1. V2SbI in P-6m2: r2SCAN largest atom-resolved magnetic moment 2.49 Bohr magnetons, magnetization 0.00 T, lowest energy among non-FM spin configurations, referenced to FM -201 meV per magnetic atom
2. CrVF6 in R-3, transition: Curie: PBE force theorem, mean field mean-field T_C from force-theorem exchange parameters 178 K
3. Ni(NH3)2Br2 in Imm2: r2SCAN+rVV10 calculated E_gap 2.35 eV
4. Gd2Zn2O2S3 in I-4m2: PBE ρ_calc 5.74 g/cm³, signed distance to the hull of all other phases (positive above) 68 meV atom⁻¹, atomization energy per atom 4.82 eV/atom
5. MgMn4Al8 in I4/mmm: r2SCAN (remark: the magnetic order is undecided) total magnetic moment per atom 0.00 μ_B/atom
6. Au2Ga2Bi in P6_3/mmc: r2SCAN shear modulus 16 GPa, E-modulus 46 GPa
7. NaLi4F5 in I4/mmm: r2SCAN total magnetic moment per atom 0.00 μ_B/atom
8. LiMnFe2O4 in P-1, start: HSE06: G₀W₀@HSE06 bandgap from single-shot GW on top of HSE06 1.06 eV, G0W0/HSE06 lowest spin-allowed direct bandgap 1.06 eV, spin splitting of the conduction band edge (HSE06+G0W0) 1.71 eV, VBM spin splitting (G0W0, HSE06 starting point) 2.06 eV